DFT results

Q: What does r2SCAN give for tetragonal Al2 Cu2 Ir1 Pt1 Ti2 (P-4m2)?
A: The formation energy is -0.8 eV per atom.

Task: estimate the LDA result for TiW2C2 (Immm).
Answer: formation energy -0.4 eV per atom

Q: What does LDA give for hexagonal Li1 Ta1 Te2 (P6_3/mmc)?
A: The formation energy is -0.5 eV per atom.

Q: What does PBEsol give for rhombohedral C3 Ga2 Hf5 (R-3m)?
A: The formation energy is -0.9 eV per atom.

Task: estimate the rSCAN result for trigonal Ba1 In1 Sb1 (P3m1).
Answer: formation energy -0.8 eV per atom

Task: estimate the HSE06+D3(BJ) result for orthorhombic S8 Ta1 V2 W1 (Pmm2).
Answer: formation energy -1.1 eV per atom

Q: What does AM05 give for HfWTi2C4 (Pmmm) (remark: doubtful: it includes the strain energy of another functional's geometry)?
A: The formation energy is -0.7 eV per atom.

Q: What does r2SCAN give for hexagonal Hf1 Pd2 Zn1 (P6_3/mmc)?
A: The formation energy is -0.7 eV per atom.

Task: estimate the PBEsol result for trigonal Al1 As3 Ga5 P3 (P3m1).
Answer: formation energy -0.4 eV per atom

Q: What does BEEF-vdW give for orthorhombic ordered Al0.5In0.5Pt (Pmm2)?
A: The formation energy is -0.6 eV per atom.

Q: What does PET-MAD-S 1.6 (machine-learned potential) give for hexagonal Cu2 In3 Pd1 Y3 (P-62m) (remark: doubtful: it relaxed to a cell whose proportions differ from the given one's by over 8%)?
A: The formation energy is -0.6 eV per atom.

Q: What does HSE06 give for CaCu4P2 (R-3m)?
A: The formation energy is -0.5 eV per atom.

Q: What does PBEsol+D3(BJ) give for rhombohedral ordered In0.25Ga0.75P0.5As0.5 (R3m) (remark: doubtful: it includes the strain energy of another functional's geometry)?
A: The formation energy is -0.2 eV per atom.

Task: estimate the HSE06 result for LiRuF6 (R-3).
Answer: formation energy -2.2 eV per atom

Task: estimate the PET-MAD-S 1.6 (machine-learned potential) result for cubic Ag1 Cu1 In1 Y1 (F-43m).
Answer: formation energy -0.4 eV per atom

Q: What does PET-OMAD-S (machine-learned potential) give for orthorhombic ordered In0.25Al0.75P0.75As0.25 (Pmm2)?
A: The formation energy is -0.4 eV per atom.